Simulation summary

compound; system; method; remark; initial-state O 1s binding-energy shift (relative to its element's mean in the defect-free film) [eV]; initial-state O 1s binding-energy shift (relative to the same atom without the defect) [eV]
low-density a-InGaZnO4 (ρ = 5.53 g/cm³); "O atom (bonded to 1 In, 2 Ga and 1 Zn; 3.81 Å from the defect) at interstitial H (charge +1; as a hydroxyl; nearest metals Ga at 2.3 Å, Zn at 2.6 Å, Zn at 2.7 Å, Ga at 2.9 Å and In at 3.1 Å)"; DFT-r2SCAN; "not checked against measurements; a learned potential made the glass; without the cell's charged background, about 0.2 eV higher per unit of positive charge; with the core hole its sign may differ"; 0.67; 0.25